Calculated properties

Crystal & Space group & Case & Functional & Density of states within about 0.4 eV of the Fermi energy [states/eV per atom] \\
\hline
Ti4NbCN4 & I4/mmm & neutral Ti vacancy (V_Ti) (next to 6 N), supercell size: 50 atoms & HSEsol & 0.282 \\
Sr2PdZn & R3m & neutral Zn interstitial, 28-atom cell & PBEsol & 0.633 \\